Simulation summary

Ti4N3 (titanium nitride) in I4/mmm, under an applied pressure of 10 GPa by LDA => mean atomic volume 10.0 A^3/atom